Calculated properties

Si(nPr)Cl3 adsorbed on dried amorphous SiO2, with strained, exposed Si and 1.4 free OH per nm², intact molecule, surface coverage 0.69 nm^-2; RPBE-D3//r2SCAN+rVV10 (remark: the same calculation in r2SCAN+rVV10 missed its lab check; one small patch, and a learned potential made the glass; the surface is metastable, as it has a lower form; at best metastable, as a reacted form is lower in r2SCAN+rVV10); ΔE_ads (negative means binding): -0.74 eV
SiH₂I₂ adsorbed on CH₃-terminated Si(111), with one CH₃ on each top Si atom, intact molecule, surface coverage 0.87 nm^-2; ωB97M-V//r2SCAN+rVV10 (remark: not checked against measurements); ΔE_ads (negative means binding): -0.41 eV